When Si diffusion via the O–Si⁴⁺–O path at the -0.1%-strained SiO<sub>2</sub>/Si(110) interface (model A, hop around site 8, ∠Si–O–Si = 129° and 153°) is calculated with r²SCAN (CP2K, on a learned potential's structure), the form. energy w.r.t. the atom in c-Si is 3.65 eV and the E<sub>final</sub> − E<sub>initial</sub> for the jump is 2.39 eV.